[HISS+SOC] SrPdAuAs2, (100) film, about 9 Å thick (on the ordered crystal's own axes), with Cd for the outermost Au: computed bandgap = 0.00 eV
[HLE16] trigonal KNiIrCl6 in #149, neutral H_i defect, 27-atom cell: net spin magnetisation per cell = 5.001 μB, largest local magnetic moment (spin contribution) = 1.375 μB
[rigid-ion Morse (force field)] Ba3CaO4 in Pm-3m: volume per atom = 19.2 Å³ per atom
[r²SCAN] tetragonal Pt2CuZn in #139: volume per atom = 13.8 Å³ per atom
[BEEF-vdW] orthorhombic La6AgAu3 in #38: enthalpy of formation = -0.52 eV per atom
[r²SCAN] rhombohedral Cd6HgTe7 in #160, neutral Cd_Te defect (site 2 of 7), 42-atom cell: mean outward relaxation of the nearest neighbours around the defect = -0.007 Å, displacement d_max of the most displaced host atom = 0.431 Å
[r²SCAN] monoclinic Ba2GeBi2 (010) in #12, 9.2 Å film: EA = 3.17 eV
[r²SCAN] tetragonal Pd5Au2Sb in #139: cell parameter a = 4.130 Å, c lattice constant = 15.16 Å, ρ = 13.46 g/cc, average nearest-neighbour interatomic distance = 2.784 Å, shortest interatomic distance d_min = 2.771 Å